At the HSE06 hybrid DFT level, S$_{8}$SmTl$_{4}$Y$_{3}$ (R$\bar{3}$m) (remark: 4f levels left out) shows a calculated E$_{g}$ of 2.0 eV.
At the r²SCAN+rVV10 level, TlTcHBr6 (P1) shows a calculated E$_{g}$ of 1.5 eV.
According to HSE06 hybrid DFT, SrTe$_{4}$Y$_{2}$ (Pnma) has a calculated E$_{g}$ of 1.4 eV.
According to HSE06 hybrid DFT, pyrite-type N$_{2}$Sn has a calculated E$_{g}$ of 2.4 eV.
According to HSE06 hybrid DFT, CsSe$_{4}$Te$_{2}$Tl (I$\bar{4}$2m) has a calculated E$_{g}$ of 0.0 eV.
At the HSE06 hybrid DFT level, AgMnS$_{2}$ (P6$_{3}$/mmc) shows a calculated E$_{g}$ of 0.0 eV.
According to r2SCAN meta-GGA, IrSnY$_{3}$ (Cmcm) has a calculated E$_{g}$ of 0.0 eV.
According to HSE06 hybrid DFT, Rb2Sb2OF10 (P21/c) has a calculated E$_{g}$ of 6.3 eV.
At the HSE06 hybrid DFT level, C14H24Ag2F4O4S4 (P-1) shows a calculated E$_{g}$ of 4.8 eV.
At the r2SCAN meta-GGA level, Pd$_{2}$Zn$_{5}$ (C2/c) shows a calculated E$_{g}$ of 0.0 eV.
According to HSE06 hybrid DFT, O$_{12}$P$_{3}$SnV$_{2}$ (C2) has a calculated E$_{g}$ of 2.0 eV.
According to HSE06 hybrid DFT, O$_{8}$Pd$_{4}$Sr (R$\bar{3}$m) has a calculated E$_{g}$ of 1.5 eV.
At the HSE06 hybrid DFT level, Ga2GeTe (I-42d) shows a calculated E$_{g}$ of 1.1 eV.
At the HSE06 hybrid DFT level, InF2 (C2/m) shows a calculated E$_{g}$ of 3.3 eV.
At the r2SCAN meta-GGA level, F$_{6}$InPbTl (Imma) shows a calculated E$_{g}$ of 4.1 eV.
According to HSE06 hybrid DFT, BeCsSe$_{3}$Tb (Cmcm) (remark: 4f levels left out) has a calculated E$_{g}$ of 2.9 eV.